Computed values

Formula & System & Functional & Remark & Quadrupole coupling C_Q of ²H [MHz] & Field-gradient asymmetry η \\
\hline
am-InGaZnO$_{4}$ & H atom (neighbours In at 1.73 Å (which has 4 O), Ga at 1.89 Å (4 O); nearest O at 2.35 and 2.48 Å) at interstitial H (charge -1; as H on metal; nearest metals In at 1.7 Å, Ga at 1.9 Å, Ga at 2.9 Å, In at 3.4 Å and In at 3.5 Å) & LAK on r2SCAN geometries & such values missed their lab check, which had only other elements; a learned potential made the glass; usually not the lowest form at this charge & 0.096 & 0.05 \\